{"compound": "CuGe8Hf4Ni3", "space_group": "#121", "method": "PET-OMat-S (machine-learned potential)", "bulk modulus [GPa]": 127}
{"compound": "AlPSe", "space_group": "#11", "method": "r²SCAN+D3(BJ)", "bulk modulus [GPa]": 23}
{"compound": "YHfPt2", "space_group": "P4/mmm", "method": "PET-OMAD-S (machine-learned potential)", "bulk modulus [GPa]": 134}
{"compound": "Cu4RhTi", "space_group": "#216", "method": "SevenNet-l3i5 (machine-learned potential)", "bulk modulus [GPa]": 193}
{"compound": "CuCd2GaTe4", "space_group": "I-42m", "method": "r2SCAN", "bulk modulus [GPa]": 45}
{"compound": "HgMg5STe5", "space_group": "#25", "method": "MACE-MPA-0 (machine-learned potential)", "bulk modulus [GPa]": 37}
{"compound": "Cd3SbBr3", "space_group": "Pm", "system": "on the lattice of Cd3SbI3", "method": "PBEsol", "bulk modulus [GPa]": 14}
{"compound": "LiAg3", "space_group": "Pm-3m", "method": "MACE-MPA-0 (machine-learned potential)", "bulk modulus [GPa]": 62}
{"compound": "HfS", "space_group": "#194", "method": "LDA", "bulk modulus [GPa]": 182}
{"compound": "Mg5Zr4", "space_group": "#139", "method": "HSE06", "bulk modulus [GPa]": 61}
{"compound": "Cd2RuZr6", "space_group": "#189", "method": "PBEsol", "bulk modulus [GPa]": 103}
{"compound": "Ge4W3", "space_group": "#139", "method": "PBEsol", "bulk modulus [GPa]": 209}
{"compound": "Zn3CuO", "space_group": "Pm-3m", "method": "PET-OMat-S (machine-learned potential)", "bulk modulus [GPa]": 90}
{"compound": "MoN4Na2Sn", "space_group": "#82", "method": "PBEsol", "bulk modulus [GPa]": 70}
{"compound": "BiSbSiZn", "space_group": "#24", "method": "PBEsol", "bulk modulus [GPa]": 51}
{"compound": "MgGeSe2", "space_group": "P4/mmm", "method": "vdW-DF-cx", "bulk modulus [GPa]": 65}
{"compound": "GdPdGe", "space_group": "P-62m", "method": "PBEsol", "bulk modulus [GPa]": 111}
{"compound": "MnMo5Pt4", "space_group": "#123", "method": "PBEsol", "bulk modulus [GPa]": 297}
{"compound": "BCoNi", "space_group": "#39", "method": "PET-OMat-S (machine-learned potential)", "bulk modulus [GPa]": 259}
{"compound": "CsKPdSi2", "space_group": "P-6m2", "method": "r2SCAN", "bulk modulus [GPa]": 20}
{"compound": "YScZn6", "space_group": "P4/mmm", "method": "PET-MAD-S 1.6 (machine-learned potential)", "bulk modulus [GPa]": 72}
{"compound": "I2Yb", "space_group": "#62", "method": "PBEsol", "bulk modulus [GPa]": 21}
{"compound": "CaSbAsO6", "space_group": "P312", "method": "MACE-MPA-0 (machine-learned potential)", "bulk modulus [GPa]": 109}
{"compound": "Al2Co4CrMn", "space_group": "#123", "method": "PBEsol", "bulk modulus [GPa]": 218}
{"compound": "BaO3Ta", "space_group": "#221", "method": "r2SCAN", "bulk modulus [GPa]": 196}
{"compound": "B6ScTi2", "space_group": "#191", "method": "r2SCAN", "bulk modulus [GPa]": 236}
{"compound": "Al3Mn2Ru", "space_group": "#123", "method": "SevenNet-l3i5 (machine-learned potential)", "bulk modulus [GPa]": 133}
{"compound": "VMoPtNi", "space_group": "Pmmm", "method": "MACE-MPA-0 (machine-learned potential)", "bulk modulus [GPa]": 231}
{"compound": "CClN", "space_group": "#160", "method": "HSE06+D3", "bulk modulus [GPa]": 8}
{"compound": "Ni3Pu", "space_group": "#221", "method": "SevenNet-l3i5 (machine-learned potential)", "bulk modulus [GPa]": 151}
{"compound": "W5SiN6", "space_group": "P3m1", "method": "MACE-MPA-0 (machine-learned potential)", "bulk modulus [GPa]": 239}
{"compound": "HfPt2S3Se3", "space_group": "#156", "method": "rVV10", "bulk modulus [GPa]": 47}